First-principles data

Within HSE06 hybrid DFT, the complex formed by a W dopant on a Hf site and a La dopant on a Hf site in ordered Hf$_{0.5}$Zr$_{0.5}$O$_{2}$ (Pc, monoclinic) (polar orthorhombic phase, Hf and Zr in alternate (001) planes, charge -1, spin 1, about C1 symmetry, nucleus: Zr with 7 O at 2.01 to 2.34 Å, 3.44 Å from the atom with the most spin) (remark: hardly checked against measurements for such a metal; the isotropic part is numerically unsure by about 3 MHz; the isotropic part lacks core polarization) is found to have a ⁹¹Zr principal hyperfine coupling constant of smallest magnitude of -4.27 MHz, an A(⁹¹Zr) principal value (middle in magnitude) of -4.83 MHz and a ⁹¹Zr principal hyperfine coupling constant of largest magnitude of -5.87 MHz.
Within HSE06 hybrid DFT, the complex formed by a Sc dopant on a Zr site and a Nb dopant on a Zr site in monoclinic zirconium dioxide (charge +1, spin 1/2, about C1 symmetry, nucleus: Zr with 7 O at 2.06 to 2.26 Å, 2.26 Å from the atom with the most spin) (remark: a lower, rearranged state exists; the isotropic part is numerically unsure by about 3 MHz; the isotropic part lacks core polarization) is found to have a ⁹¹Zr principal hyperfine coupling constant of smallest magnitude of 9.25 MHz, an A(⁹¹Zr) principal value (middle in magnitude) of 9.93 MHz and a ⁹¹Zr principal hyperfine coupling constant of largest magnitude of 10.9 MHz.